DFT-HSE06 predicts that the Hf-Al compound HfAl5 (Cmmm, no. 65) (+1% uniaxial strain along [001]) has a lowest q = 0 optical phonon frequency ν_opt (minus sign if imaginary) of 151.6 1/cm.